Simulation summary

crystal & case & theory & remark & quadrupole coupling C_Q of ¹¹⁵In [MHz] & field-gradient asymmetry η \\
\hline
amorphous In-Zn oxide (In:Zn = 2:1) & In atom (bonded to 5 O; 3.52 Å from the defect) at an O vacancy (charge +2; the missing O was bonded to 2 In and 2 Zn; nearest metals Zn at 2.1 Å, In at 2.4 Å, Zn at 2.5 Å, In at 2.7 Å and In at 3.2 Å) & DFT (r2SCAN) & such values missed their lab check, which had only other elements; a learned potential made the glass & 203 & 0.85 \\